Simulation summary

We ran DD-r2SCAN on Sb on La's site in hexagonal La2O3 [P-3m1] (net spin 0 μB at charge +2 and 1 μB at charge +1, in a metastable form at charge +1) (remark: one charge is never the lowest (negative U); one vibration describes it poorly; the host also self-traps holes; such barriers missed their lab check, and real ones can be far lower) and found that its E_b,p (classical, CC diagram, q = +1 before capture) is 0.58 eV and its hole capture barrier from Marcus theory (initial charge state +1) is 0.31 eV.
We ran HSE06 on P at a substitutional site adjacent to Sb at a substitutional site in Ge (net spin 0 μB at charge +2 and 1 μB at charge +1) (remark: one charge is never the lowest (negative U); the pair isn't bound at some charges; such barriers missed their lab check, and real ones can be far lower) and found that its E_b,p (classical, CC diagram, q = +1 before capture) is 0.04 eV.
When Mg on Ga's site next to a vacancy of N in wurtzite GaN [P63mc] (net spin 1 μB at charge +1 and 0 μB at charge 0) is calculated with HSE06 (remark: one charge is never the lowest (negative U); such barriers missed their lab check, and real ones can be far lower), the classical barrier to electron trapping by the defect in charge state +1, from configuration-coordinate curves is 0.58 eV, the Marcus barrier for conduction-band electron capture by the +1 charge state is 0.64 eV, the E_b,p (classical, CC diagram, q = 0 before capture) is 0.00 eV and the hole capture barrier from Marcus theory (initial charge state 0) is 0.00 eV.
When interstitial C in baddeleyite (ZrO2) (net spin 0 μB at charge +2 and 1 μB at charge +1) is calculated with r²SCAN (remark: one charge is never the lowest (negative U); the host also self-traps holes; such barriers missed their lab check, and real ones can be far lower), the E_b,p (classical, CC diagram, q = +1 before capture) is 0.30 eV and the hole capture barrier from Marcus theory (initial charge state +1) is 0.45 eV.
When S at a substitutional site adjacent to Sb at a substitutional site in Si (net spin 0 μB at charge +1 and 1 μB at charge 0) is calculated with HSE06 (remark: it has rearranged away from the named sites; depends on the cell's size; from an extrapolated curve; such barriers missed their lab check, and real ones can be far lower), the classical barrier to electron trapping by the defect in charge state +1, from configuration-coordinate curves is 0.02 eV.
We ran HISS on S on O's site next to interstitial H in monoclinic HfO2 [P21/c] (on the O site with 3 Hf neighbours at a mean 2.08 Å, net spin 1 μB at charge +2 and 0 μB at charge +1) (remark: it has rearranged away from the named sites; one charge is never the lowest (negative U); the host also self-traps holes; such barriers missed their lab check, and real ones can be far lower) and found that its E_b,p (classical, CC diagram, q = +1 before capture) is 0.13 eV and its hole capture barrier from Marcus theory (initial charge state +1) is 0.03 eV.
We ran HSE06 on N on O's site next to a vacancy of O in beta-Ga2O3 [C2/m] (on the O site with 4 Ga neighbours at a mean 2.01 Å and the O site with 3 Ga neighbours at a mean 1.87 Å, net spin 1 μB at charge +2 and 0 μB at charge +1, in a metastable form at charge +1) (remark: the host also self-traps holes; such barriers missed their lab check, and real ones can be far lower) and found that its E_b,p (classical, CC diagram, q = +1 before capture) is 0.35 eV and its hole capture barrier from Marcus theory (initial charge state +1) is 0.31 eV.
We ran r²SCAN on a F atom occupying an O lattice site adjacent to a vacancy on the O sublattice in α-quartz SiO2 (net spin 0 μB at charge +3 and 1 μB at charge +2, in a metastable form at charge +3) (remark: one charge is never the lowest (negative U); the pair isn't bound at some charges; an unsure charge correction; the carrier changes its orbital on the way; one vibration describes it poorly; such barriers missed their lab check, and real ones can be far lower) and found that its E_b,p (classical, CC diagram, q = +2 before capture) is 0.70 eV.